According to optB86b-vdW, intermetallic LaScPt2 in Amm2 has a density of electronic states g(E) within roughly 0.2 eV on either side of the Fermi level of 0.711 states/eV per atom and an avg. Fermi velocity v_F of 3.884 10⁵ m/s.

According to AM05, intermetallic Zr2ReRh in P4/mmm (remark: doubtful) has an avg. Fermi velocity v_F of 4.570 10⁵ m/s.

At the GGA-PBEsol level, intermetallic CoNi2Cu in P4/mmm shows a longitudinal sound speed in the polycrystalline material of 6.100 km s⁻¹, a transverse sound velocity v_t of the polycrystalline aggregate of 3.281 km s⁻¹ and a Debye temperature (elastic) of 496.5 K.

At the PET-OMat-S (machine-learned potential) level, intermetallic IrAuSn4 in P4/mmm shows a mean atomic volume of 23.9 Å³/atom.